rigid-ion Morse (force field) run on Ba2O9SrZr3 (P4/mmm, No. 123) finished: K0 = 181 GPa
PET-OMat-S+D3(BJ) (machine-learned potential) run on C2GaTa (P63mc, No. 186) finished: K0 = 159 GPa
MACE-MPA-0 (machine-learned potential) run on Co3Ni2Si10 (C2/m, No. 12) finished: K0 = 191 GPa
DFT-r2SCAN run on Be2Cr (Fd-3m, No. 227), at 9 GPa finished: K0 = 228 GPa
PET-MAD-S 1.6 (machine-learned potential) run on CdMgS4Zn2 (Pm, No. 6) finished: K0 = 66 GPa
PET-OMat-S+D3(BJ) (machine-learned potential) run on BiCaMg2P (P3m1, No. 156) finished: K0 = 49 GPa
MEAM (force field) run on FePd (R-3m) finished: K0 = 169 GPa
DFT-PBEsol run on Be2Zn2S3Se (P3m1) finished: K0 = 82 GPa
MACE-MPA-0 (machine-learned potential) run on AlN6Sc2Y3 (Cm, No. 8) finished: K0 = 174 GPa
PET-OMat-S (machine-learned potential) run on MgTe3 (P-421m, No. 113) finished: K0 = 17 GPa
MACE-MPA-0 (machine-learned potential) run on anatase IrO2 (I41/amd) finished: K0 = 171 GPa
PET-OMAD-S (machine-learned potential) run on germanium finished: K0 = 64 GPa [measured: bulk modulus 76 GPa (isotropic aggregate from single-crystal data)]
PET-OMat-S+D3(BJ) (machine-learned potential) run on Ti2Ni2InP (R3m) finished: K0 = 143 GPa
MEAM (force field) run on wolfram (Fm-3m, No. 225) (remark: doubtful: the cell is unstable against strain in DFT) finished: K0 = 299 GPa [measured: W (bcc, Im-3m): bulk modulus 311 GPa (single crystal, 300 K, adiabatic)]
DFT-r2SCAN run on Ag2AlO4Sc (P-3m1, No. 164) finished: K0 = 150 GPa
DFT-PBE run on In2LiPd (Fm-3m, No. 225) finished: K0 = 68 GPa
MACE-MPA-0 (machine-learned potential) run on HfO6Sr2Ti (Amm2, No. 38) finished: K0 = 134 GPa
PBE+D3(BJ) run on BrPRb4 (P-6m2, No. 187) finished: K0 = 13 GPa
MACE-MPA-0 (machine-learned potential) run on Hf4O12SnZn3 (Im-3, No. 204) finished: K0 = 190 GPa
DFT-PBE run on gallium(III) antimonide, at the lattice parameters of InSb finished: K0 = 15 GPa [measured: unstrained GaSb (cubic, F-43m): bulk modulus 55 GPa]
GFN1-xTB (tight binding) run on As2Ga3P (P3m1, No. 156) finished: K0 = 61 GPa
r²SCAN+D3(BJ) run on ilmenite-type magnesium metagermanate (R-3, No. 148) finished: K0 = 193 GPa [measured: bulk modulus 187 GPa (ilmenite structure, isothermal, pressure derivative assumed 4, static compression)]
DFT-PBEsol run on rock-salt indium mononitride (Fm-3m, No. 225) finished: K0 = 182 GPa [measured: bulk modulus 163 GPa (rock-salt, high-pressure phase, zero-pressure value, energy-dispersive XRD)]
DFT-PBE run on nickel finished: K0 = 200 GPa [measured: bulk modulus 190 GPa (polycrystal, 300 K)]